First-principles data

With transition-state theory on ωB97M-V//r2SCAN+rVV10, we obtain for bis(cyclopentadienyl)dimethylhafnium adsorbed on a full inhibitor layer of (dimethylamino)trimethylsilane (bound by SiMe3(NMe2) + H* → SiC3H9* + C2H7N; 2.8 per nm²) on amorphous SiO2 film surface with an areal OH density of 4.1/nm² (1.45 nm² cell) (remark: not checked against measurements; one patch of a glass that a learned potential made; the slab has a lower form; with estimated vibrations) a log10 of the first-order rate constant for molecular desorption in s⁻¹ at 150 °C of 10.7, a log10 of the first-order rate constant for molecular desorption in s⁻¹ at 250 °C of 12.1 and a log10 of the first-order rate constant for molecular desorption in s⁻¹ at 350 °C of 13.0.